1. anatase (TiO2), Bi atom occupying a Ti lattice site, most stable geometry for each charge state: HSE06 (remark: an unsure charge correction; not checked against measurements) change in defect formation energy at +1.5% volumetric strain under hydrostatic deformation, charge state -1, Fermi level at the VBM -389 meV, formation enthalpy change of the defect in charge state -1 with +2% equibiaxial strain in the (001) plane, Fermi energy at the valence-band edge -433 meV, strain-induced shift in formation energy for charge state q = -1 with E_F at the valence band maximum, uniaxial stress along [100], ε = +1% -80 meV